DFT results

MACE-MPA-0 (machine-learned potential) predicts that AlAsCaNi2 (I-4m2) has a K0 of 78 GPa.